Formula  Space group  Functional  Remark  Result
Ta5Al  Cmmm  LDA  doubtful: it includes the strain energy of another functional's geometry  formation energy from the elements 0.0 eV atom⁻¹
PtRh2W3  P4/mmm  SevenNet-0 (machine-learned potential)  -  formation energy from the elements -0.3 eV atom⁻¹
HfSiTa  Ima2  r²SCAN+SOC  -  formation energy from the elements -0.7 eV atom⁻¹
WMo5Pt2  P-4m2  HSE06  -  calculated E_g 0.0 eV
K3S2Se2V  Cmm2  HSE06  -  electron effective mass m* 3.30 m₀
CaGa4Zn2  I4/mmm  PET-MAD-S 1.6 (machine-learned potential)  -  lowest optical phonon frequency at Γ (imaginary shown as negative) -48.53 cm⁻¹
InBN2  P-4m2  HSE06  -  calculated E_g 2.0 eV
BrNSrZn  R-3m  PBEsol  -  calculated E_g 1.3 eV